Simulation summary

When Ti6RuTeSe (P-6) (on the lattice of Zr6RuTeSe) is calculated with PBEsol, the computed bandgap energy is 0.00 eV.
We ran PBEsol on brannerite-type ZnV₂O₆ (C2/m) (remark: doubtful) and found that its CBM effective mass is 1.56 m_0.
We ran r2SCAN on ZrTi₂MoN₄ (R3m) (-1.5% biaxial strain in the (0001) plane) and found that its volume per atom is 10.1 Å3/atom.
When Al7P4As3 (R3m) is calculated with r2SCAN, the ρ is 2.969 g/cc, the mean NN distance is 2.393 Å, the unit-cell edge length a is 3.930 Å, the lattice parameter c is 67.42 Å and the average nearest-neighbor distance at the 4-coordinate Al site is 2.408 Å.